[r2SCAN meta-GGA] low-density non-crystalline InGaZnO4 (mass density 5.53 g/cm³), In atom (bonded to 5 O; 3.67 Å from the defect) at an O vacancy (charge 0; the missing O was bonded to 2 In and 1 Ga; nearest metals Ga at 1.2 Å, In at 1.8 Å, In at 2.6 Å, Ga at 3.3 Å and Zn at 3.6 Å) (remark: such values missed their lab check, which had only other elements; a learned potential made the glass): quadrupole coupling C_Q of ¹¹⁵In = -269 MHz, field-gradient asymmetry η = 0.63
[HSE06 on r²SCAN geometries] amorphous In2O3, In atom (bonded to 6 O at 2.14 to 2.28 Å), quenched structure 3, no defects (remark: such values missed their lab check, which had only other elements; a learned potential made the glass): quadrupole coupling C_Q of ¹¹⁵In = 124 MHz
[HSE06 on r²SCAN geometries] amorphous InZnO_x (In/Zn = 1/1), In atom (bonded to 6 O; 2.50 Å from the defect) at interstitial H (charge +1; as a hydroxyl; nearest metals Zn at 2.4 Å, In at 2.5 Å, Zn at 2.6 Å, In at 2.6 Å and In at 2.7 Å) (remark: such values missed their lab check, which had only other elements; a learned potential made the glass): quadrupole coupling C_Q of ¹¹⁵In = 116 MHz
[r²SCAN with semicore states] amorphous InZnO_x (In/Zn = 5/1), In atom (bonded to 6 O at 2.10 to 2.26 Å), quenched structure 1, no defects (remark: such values missed their lab check, which had only other elements; a learned potential made the glass): quadrupole coupling C_Q of ¹¹⁵In = 70 MHz
[HSE06 on r²SCAN geometries] amorphous InGaO_x (In/Ga = 1/1), In atom (bonded to 6 O; 2.66 Å from the defect) at interstitial H (charge +1; as a hydroxyl; nearest metals In at 2.7 Å, In at 2.7 Å, Ga at 2.8 Å, In at 2.8 Å and In at 2.9 Å) (remark: such values missed their lab check, which had only other elements; a learned potential made the glass; includes a lasting rearrangement of the glass): quadrupole coupling C_Q of ¹¹⁵In = -234 MHz
[r2SCAN meta-GGA] amorphous InGaO_x (In/Ga = 3/1), In atom (bonded to 6 O; 3.01 Å from the defect) at interstitial H (charge +1; as a hydroxyl; nearest metals In at 2.7 Å, In at 2.8 Å, In at 2.8 Å, In at 3.0 Å and In at 3.0 Å) (remark: such values missed their lab check, which had only other elements; a learned potential made the glass; includes a lasting rearrangement of the glass): quadrupole coupling C_Q of ¹¹⁵In = -172 MHz, field-gradient asymmetry η = 0.65
[LAK on r²SCAN geometries] amorphous mixed oxide of indium, gallium and zinc in the atomic proportions 3:1:2, In atom (neighbours O at 2.08, 2.13, 2.27, 2.29 and 2.32 Å; H at 1.95 Å; nearest metal Zn at 3.18 Å; 1.95 Å from the defect) at an O vacancy holding one H (charge +1; as H on metal; the missing O was bonded to 4 In; nearest metals In at 2.1 Å, In at 2.3 Å, In at 2.3 Å, In at 2.5 Å and Ga at 3.5 Å) (remark: such values missed their lab check, which had only other elements; a learned potential made the glass): quadrupole coupling C_Q of ¹¹⁵In = 254 MHz, field-gradient asymmetry η = 0.70